First-principles data

Within r²SCAN, monoclinic Ga4SiO8 (C2/m) is found to have a formation energy of -2.24 eV/atom.